First-principles data

rev-vdW-DF2 gives Mo(C2H5)F2* → MoF2* + C2H5* on Mo(110) a dTS(Mo-C), breaking bond of 2.37 Å, a magnitude of the imaginary vibrational wavenumber at the saddle point, slab kept rigid of 142 1/cm, a transition-state net Bader charge of the adsorbate of -0.96 e and a ZPE correction to the forward barrier of -0.03 eV.
rev-vdW-DF2 predicts that the reaction Mo(CO)* → Mo* + CO* on Mo/N-terminated β-Mo2N(001) (remark: an earlier saddle may be higher) has a dTS(Mo-C), breaking bond of 3.53 Å, a magnitude of the imaginary vibrational wavenumber at the saddle point, slab kept rigid of 60 1/cm, a transition-state net Bader charge of the adsorbate of -0.67 e and a ZPE correction to the forward barrier of -0.02 eV.